Calculated properties

DFT (PBEsol) run on Si substituting for Al at the coincidence interface of Al3Sc(111) with Si-terminated 3C-SiC(111), area per solute 1.16 nm², supercell with 4:13 surface cells, rotation angle 13.9°, in-plane strains in SiC of 4.1% and 4.1% (remark: the same calculation in r2SCAN missed its lab check; an idealized interface, with no sites tried inside the SiC; the conductor would break within itself first) finished: Rice-Wang change in work of separation per solute atom, solute on the Al3Sc fracture surface (negative if embrittling) = -0.14 eV
rev-vdW-DF2 run on Al/1T-SnS2 monolayer (single adatom), prior to any reaction with the substrate (remark: the same calculation in r2SCAN+rVV10 missed its lab check; the intact adatom is only metastable) finished: energy released on adsorbing a free atom from vacuum (positive if exothermic) = 2.72 eV